Computed values

We ran r2SCAN+rVV10 on the reaction C8H17S* → C8H16 + SH* at a full inhibitor layer of 1-octanethiol (bound by OctSH + OH* → C8H17S* + H2O; 4.5 per nm²) on a-Al₂O₃ (7.2 OH/nm²) (1.11 nm² cell) (remark: one patch of a glass that a learned potential made; the slab has a lower form) and found that its Bader charge of the reacting S atom at the transition state is -1.41 e and its Bader charge of the reacting H atom at the transition state is 0.23 e.

We ran HSE06 on O in an interstitial position (Oᵢ) in Al₇BN₈ [Cm, #8] (an ordered alloy, with the pure elements as reservoirs) (remark: a lower state may be missing; the guest may have taken a host atom's site; not checked against measurements) and found that its formation energy with Fermi level in mid gap is -1.45 eV, its most stable charge with Fermi level in mid gap is 0.00 e, its formation energy with Fermi level at valence band top (charge +2) is -4.20 eV, its formation energy with Fermi level at valence band top (charge +1) is -3.22 eV and its formation energy with Fermi level at valence band top (charge 0) is -1.45 eV.